Task: estimate the scalar-relativistic LDA result for an isolated pair of neutral He and Ne atoms (lowest electronic state found, relative to the separate atoms) (remark: the same calculation in r2SCAN missed its lab check on noble gases' repulsion below 80 eV).
Answer: two-body interaction energy at 0.25 Å separation 328.3 eV, two-body interaction energy at 0.3 Å separation 217.2 eV, two-body interaction energy at 0.35 Å separation 150.0 eV, two-body interaction energy at 0.4 Å separation 107.9 eV, two-body interaction energy at 0.45 Å separation 80.90 eV and two-body interaction energy at 0.5 Å separation 63.11 eV

Q: What does r²SCAN+rVV10//rev-vdW-DF2 give for the decomposition of surface-bound CH2C(O)CHC to surface-bound CHC(O)CHC and hydrogen adatom on Mo(110) (remark: not checked against measurements)?
A: The reaction energy for separately adsorbed reactants and products is 0.00 eV.